Calculations on a surface O atom (bonded to Si, and to Hf of the adsorbate; 0.3 Å below the adsorbate-free surface's top heavy atom) beside the adsorbed product of the step O-Hf(NEtMe)3* + H → O-Hf(NEtMe)2* + HNEtMe (earlier: Hf(NEtMe)4 binds at O-H and loses NEtMe as HNEtMe) on SiO2(101) (α-cristobalite, single SiOH: 4.9 nm⁻²) (coverage 0.61 per nm²) with PBEsol ΔSCF on r2SCAN+rVV10 geometries (remark: its lab check passed, but had no case like this; the product may have lower forms) yield an O 1s binding energy (referenced to the vacuum level of the adsorbate-free surface, calibrated to one measured line) of 536.39 eV and an O 1s chemical shift referenced to the substrate's own O 1s line of -1.55 eV.